Simulation summary

- Na6MgSe3S in P63mc: r2SCAN+rVV10 calculated energy band gap 2.78 eV
- LuNiGe₃ in Cmmm: r2SCAN total magnetic moment per atom 0.00 μB/atom
- LiV2F6 in P42/mnm, element: Li: r2SCAN+U average binding energy of the Li atoms 3.25 eV per atom, average potential vs. Li metal for complete Li removal 3.25 V, ΔV/V0 on Li insertion (V0 = volume of the Li-free host) 1.5 %, energy above competing phases after complete Li removal 41 meV per atom, V_avg for complete Li removal 3.25 V
- RbCr₂F₇ in P4/mmm: r2SCAN+U volume per atom 14.9 Å³ per atom
- B2 ScPt in Pm-3m: r2SCAN bulk modulus 151 GPa
- Sr₂FeTiO₆ in R3̄m: r2SCAN+U theoretical density 5.30 g/cm³, decomposition energy (negative if stable) 28 meV per atom
- CsFeO₂ in Ima2: HSE06 calculated lowest direct bandgap 4.92 eV, theoretical density 4.93 g/cm³
- MgZr₂In₇ in P4/mmm: r2SCAN volume per atom 22.4 Å³ per atom
- BeZn2P2 in P42/nmc: r2SCAN ΔHf -0.26 eV per atom
- CsTlHfO₃ in C2/m: r2SCAN total magnetic moment per atom 0.00 μB/atom
- Li₄RhOsO₆ in C2/m: r2SCAN ΔHf -1.65 eV per atom
- Mn₇V₂O₁₀ in P1̄: r2SCAN+U volume per atom 11.0 Å³ per atom
- CsBiS₂ in P6₃/mmc: DD-RSH-CAM with spin-orbit coupling calculated energy band gap 1.58 eV; vs experiment: CsBiS2 (β, CsSbS2 type, P21/c): band gap = 1.43 eV
- Zr₃Te₂S₂Cl₄ in P2: r2SCAN with spin-orbit coupling valley splitting energy at the top of the valence band with the r2SCAN meta-GGA 0.000 meV
- Li₂Lu₃P₄ in R3̄m: r2SCAN+rVV10 total magnetic moment per atom 0.00 μB/atom
- NaBeSb in P6̄m2: HSE06 calculated lowest direct bandgap 1.99 eV
- Ba₂RhO₄ in I4/mmm: r2SCAN (remark: the crystal is unstable) decomposition energy per O₂ released 3.31 eV per molecule
- cotunnite (PbCl₂): r2SCAN bulk modulus 27 GPa; vs experiment: bulk modulus = 28.94 GPa (orthorhombic, single crystal, 298 K, adiabatic, Hill average from single-crystal elastic constants, Brillouin scattering)
- FePO4 in P1: r2SCAN+U energy of the lowest non-ferromagnetic order relative to the ferromagnetic state -17 meV per magnetic atom
- Li4N2(CN2) in P4/mmm: r2SCAN largest site-resolved magnetic moment 0.40 μ_B, spontaneous magnetization 0.00 T, energy of the lowest non-ferromagnetic order relative to the ferromagnetic state -4 meV per magnetic atom
- RbGeH₃ in Pnma: r2SCAN total magnetic moment per atom 0.00 μB/atom
- Rb₂NaAsF₆ in Fm3̄m: HSE06 total magnetic moment per atom 0.00 μB/atom
- UNb₂B₄ in Immm: r2SCAN volume per atom 11.8 Å³ per atom
- LiPd₂F₆ in C2/c: r2SCAN ΔHf -1.84 eV per atom